First-principles data

the aqueous oxidation of the Ge-Si bond of Ge(SiH3)(OH)2-SiH3 (a cluster model of SiGe) by H2O2 with HCl, 3 further explicit waters, etchant at 1 mol/L, its parts already together, a second alternative to the lowest path found, multistep oxidation
functional: ωB97M-V/C-PCM//B3LYP-D4
remark: this method missed its lab check; ωB97M-V's barriers for Ge and SiGe are far above those from measured etch rates
activation free energy at 25 °C (largest rise from the reactants or any earlier minimum): 93.4 kJ mol⁻¹